| formula | space group | case | method | remark | result |
|---|---|---|---|---|---|
| In1 O3 Sc1 | Pna2$_{1}$, no. 33 | - | r²SCAN | - | formation energy per atom -2.82 eV atom⁻¹ |
| RuNiGe2 | P21 | - | r²SCAN | - | average volume per atom 13.4 Å³/atom |
| C3 Hf3 Mo2 N3 W1 | P31m, no. 157 | - | MACE-MPA-0 (machine-learned potential) | - | bulk modulus K 240 GPa |
| Ir1 Mn1(110) surface | P4/mmm, no. 123 | 3.7 Å thick film | GGA-PBE | doubtful: it includes the strain energy of another functional's geometry | surface energy 2.60 J/m^2 |
| C1 Ge3(11$\bar{2}$0) surface | P3m1, no. 156 | 3.6 Å thick film | DFT-LDA | - | DOS within ~0.2 eV of E$_{F}$ 0.191 states/eV per atom |
| W2MoGeSi5 | P1 | Pb substituting for Ge, 1 in 4 | r²SCAN+SOC | doubtful: it includes the strain energy of another functional's geometry | substitution energy 3.05 eV |
| Cd2MnS3 | P3m1 | In substituting for Cd (site 2 of 2), 12.5% In | GGA-PBE | not the ground state; doubtful: the moment doesn't fit the electron count, so bands are partly filled on this k-mesh | total magnetic moment per cell 19.22 μ_B; maximum atom-resolved spin moment 4.106 μ_B |
| Cd2 Mg1 Te5 Zn2 | R3m, no. 160 | - | PET-OMat-S+D3(BJ) (machine-learned potential) | - | average volume per atom 31.7 Å³/atom |
| corundum-type In$_{2}$O$_{3}$ | R$\bar{3}$c, no. 167 | cadmium on the indium site, dopant: Cd, 12.5% | r²SCAN | - | total magnetic moment per cell 0.996 μ_B; maximum atom-resolved spin moment 0.149 μ_B |
| Bi1 Sb1 Te3 | - | two-dimensional structure | DFT-LDA | - | electron affinity (EA) 4.55 eV |
| C1 N1 Th1 | C2/m, no. 12 | zirconium on the thorium site, on 1 of 8 sublattice sites | AM05 | - | calculated largest E$_{g}$ near the Fermi energy 1.341 eV; calculated occupied-unoccupied gap 1.341 eV |
| Ge1 N4 Si1 Sn1(010) surface | P2$_{1}$/m, no. 11 | 7.8 Å thick film | GGA-PBE | - | calculated band-gap energy 0.19 eV |